DFT results

* ScHfFe4 (No. 216), (331) surface plane: r²SCAN surface energy per unit area 2.48 J m⁻²
* NaAlO2 (I-42d): r²SCAN net magnetic moment μ 0.00 μ_B/atom
* MnIn15Te7Se16I (No. 8): r²SCAN+rVV10 mean atomic volume 33.9 Å³/atom
* Ni13Si3 (No. 229): r²SCAN compression modulus 233 GPa
* KZn2RhSe4 (No. 164), start: r²SCAN: GW (G0W0@r²SCAN) calculated VBM–CBM gap 1.93 eV
* wurtzite MnO: r²SCAN+U OH adsorption free energy 0.44 eV
* Nd6Mg3GeSe14 (P3), (01-11) surface: r²SCAN surface energy per unit area 0.59 J m⁻²
* Sr23SiO24 (No. 6): r²SCAN mean atomic volume 17.1 Å³/atom
* BiSe (No. 139): vdW-DF3-opt2 net magnetic moment μ 0.00 μ_B/atom
* ZrV4O12 (R-3): r²SCAN+U shear modulus 24 GPa, Young's modulus E 57 GPa
* LaMoSbO6 (P21/c): r²SCAN compression modulus 39 GPa
* ScReC2 (No. 160), (10-11) surface plane: r²SCAN surface energy per unit area 2.49 J m⁻²
* MoGaAl (No. 109): HSE theoretical density 7.15 g/cc, energy relative to competing phases -4 meV atom⁻¹
* Mg4Ga6Se13 (No. 217): r²SCAN+rVV10, without spin-orbit coupling, at 300 K electron DOS mass 0.20 m0, valence-band DOS effective mass 5.59 m0
* TeO2 (No. 88): r²SCAN+rVV10 net magnetic moment μ 0.00 μ_B/atom
* ZrSn2O6 (No. 136): HSE formation enthalpy -2.28 eV/atom